Within PBE+D3(BJ), monoclinic W₂Mo₂S₇Se (space group Cm) (uniaxial strain ∥ [001]: -1%) is found to have a cell parameter a of 25.01 angstrom, a b lattice parameter of 3.174 angstrom, a lattice parameter c of 5.428 angstrom, a theoretical density of 6.812 g/cc, a ⟨d_NN⟩ of 2.406 angstrom and a distance from sulfur to the closest atom in its first coordination shell of 2.387 angstrom.
Within DFT (r2SCAN), orthorhombic GeSiO₄ (space group Imm2) (P = 5 GPa) is found to have a cell parameter a of 5.386 angstrom, a b lattice parameter of 7.967 angstrom, a lattice parameter c of 9.151 angstrom, a theoretical density of 2.786 g/cc, a ⟨d_NN⟩ of 1.623 angstrom and a distance from germanium to the closest atom in its first coordination shell of 1.706 angstrom.